Simulation summary

Q: What does AM05 give for Ga3BN3As [P3m1]?
A: The density of states N(E) averaged over approximately E_F ± 0.2 eV is 0.120 states/eV per atom.

Task: estimate the r²SCAN result for Ru2CuAl [P4mm] (using the Ag2CuAl cell parameters).
Answer: density of states N(E) averaged over approximately E_F ± 0.2 eV 0.588 states/eV per atom, mean Fermi speed 1.954 10⁵ m/s, orientationally averaged unscreened plasma frequency 2.441 eV, unscreened plasma energy in the basal plane 2.665 eV, c-axis Drude plasma frequency 1.916 eV and directionally averaged resistivity–mean free path product 37.05 10⁻¹⁶ Ω m²

Task: estimate the r²SCAN result for Lu2ScInO [P4/mmm].
Answer: density of states N(E) averaged over approximately E_F ± 0.2 eV 0.683 states/eV per atom

Q: What does r²SCAN give for IrC [P63/mmc] (using the IrB cell parameters)?
A: The density of states N(E) averaged over approximately E_F ± 0.2 eV is 0.732 states/eV per atom.

Q: What does BEEF-vdW give for Ti2Nb2CN3 [Amm2]?
A: The density of states N(E) averaged over approximately E_F ± 0.2 eV is 0.729 states/eV per atom.

Q: What does r2SCAN-L give for Li2PdSb [F-43m]?
A: The density of states N(E) averaged over approximately E_F ± 0.2 eV is 0.330 states/eV per atom and the mean Fermi speed is 7.667 10⁵ m/s.

Task: estimate the HSE result for Ni2Sn3 [P63/mmc].
Answer: density of states N(E) averaged over approximately E_F ± 0.2 eV 0.258 states/eV per atom

Q: What does r²SCAN give for BaPdZn2Ga [Imm2] (at 2 GPa)?
A: The density of states N(E) averaged over approximately E_F ± 0.2 eV is 0.443 states/eV per atom.

Q: What does r²SCAN give for Pd5Ag [P4/mmm]?
A: The density of states N(E) averaged over approximately E_F ± 0.2 eV is 1.594 states/eV per atom.

Q: What does vdW-DF-C09 give for ZrAgZn4 [F-43m]?
A: The density of states N(E) averaged over approximately E_F ± 0.2 eV is 0.664 states/eV per atom.

Q: What does GGA-PBEsol give for InSnBi [F-43m]?
A: The density of states N(E) averaged over approximately E_F ± 0.2 eV is 0.380 states/eV per atom, the mean Fermi speed is 6.949 10⁵ m/s, the second-order elastic constant C11 is 45.05 GPa, the second-order elastic constant C12 is 37.65 GPa and the second-order elastic constant C44 is -1.09 GPa.

Q: What does GGA-PBEsol give for Y2N [R-3m]?
A: The density of states N(E) averaged over approximately E_F ± 0.2 eV is 0.887 states/eV per atom, the mean Fermi speed is 2.756 10⁵ m/s, the orientationally averaged unscreened plasma frequency is 3.390 eV, the unscreened plasma energy in the basal plane is 3.878 eV, the c-axis Drude plasma frequency is 2.094 eV and the directionally averaged resistivity–mean free path product is 15.76 10⁻¹⁶ Ω m².